Simulation summary

M06-SX predicts that HfZrO4 (space group I41/a) has an alloy formation enthalpy from the P42/nmc parent compounds HfO₂ and ZrO₂ of 0.363 meV atom⁻¹.